Simulation summary

trigonal ordered Cd0.625Zn0.375S (P3m1, no. 156), V_Cd^0 defect (site 4 of 5), 48-atom host supercell, chemical potentials taken from the elemental phases
functional: PBEsol
E_form: 3.77 eV

Cd2BiSbO6 (R3)
functional: evGW0@PBEsol
calculated band-gap energy: 2.79 eV